{"compound": "Mo₆SnPb", "space_group": "Pm-3", "system": "+1.5% biaxial strain in the (001) plane, other dimensions held", "method": "DFT (PBEsol)", "density of states within about 0.2 eV of the Fermi energy [states/eV per atom]": 0.602, "strain energy [meV atom⁻¹]": 11.76, "⟨σ∥⟩ (tension positive) [GPa]": 7.442}
{"compound": "Ti₆Bi₂P", "space_group": "P-62m", "method": "DFT-LDA", "density of states within about 0.2 eV of the Fermi energy [states/eV per atom]": 1.028}
{"compound": "Ni3Al5", "space_group": "C2/m", "system": "+3% biaxial strain in the (001) plane", "method": "DFT (PBEsol)", "density of states within about 0.2 eV of the Fermi energy [states/eV per atom]": 0.332, "strain energy [meV atom⁻¹]": 11.30, "⟨σ∥⟩ (tension positive) [GPa]": 4.517}
{"compound": "NaPdSb", "space_group": "P6₃/mmc", "method": "PBEsol+SOC", "remark": "doubtful", "density of states within about 0.2 eV of the Fermi energy [states/eV per atom]": 0.480}
{"compound": "Sr₂HfRuO₆", "space_group": "C2/m", "system": "at 10 GPa", "method": "rSCAN", "density of states within about 0.2 eV of the Fermi energy [states/eV per atom]": 0.264, "spin polarization near the Fermi level [%]": -100, "largest atomic spin magnetic moment [Bohr magnetons]": 1.462}
{"compound": "MgCu₅Sn", "space_group": "P4/mmm", "method": "HSE06 hybrid DFT", "density of states within about 0.2 eV of the Fermi energy [states/eV per atom]": 0.316}
{"compound": "Ca₂HfNb₃Ir₄", "space_group": "C222", "system": "at 6 GPa", "method": "MGGAC", "density of states within about 0.2 eV of the Fermi energy [states/eV per atom]": 0.352}
{"compound": "Nb₂VNi", "space_group": "Ama2", "system": "+0.8% uniaxial strain along [010]", "method": "HSE06 hybrid DFT", "density of states within about 0.2 eV of the Fermi energy [states/eV per atom]": 0.700, "strain energy [meV atom⁻¹]": 0.566, "uniaxial normal stress (compression negative) [GPa]": 1.538}
{"compound": "Nb₃Si₂", "space_group": "P4/mbm", "system": "at 10 GPa", "method": "DFT-LDA", "remark": "doubtful: the average over energy may be far from the value at the Fermi level itself, and can even change the other way", "density of states within about 0.2 eV of the Fermi energy [states/eV per atom]": 0.688}
{"compound": "CuNiO₂", "space_group": "I4₁22", "system": "+1% biaxial strain in the (100) plane", "method": "DFT-LDA", "density of states within about 0.2 eV of the Fermi energy [states/eV per atom]": 0.681}
{"compound": "RuCuAl₂", "space_group": "P4/mmm", "method": "r2SCAN meta-GGA", "density of states within about 0.2 eV of the Fermi energy [states/eV per atom]": 0.280, "average vF [10⁵ m/s]": 6.967}
{"compound": "TaNiGe", "space_group": "Imm2", "method": "DFT-LDA", "density of states within about 0.2 eV of the Fermi energy [states/eV per atom]": 0.436, "energy relative to the Pnma phase [meV atom⁻¹]": 63.17}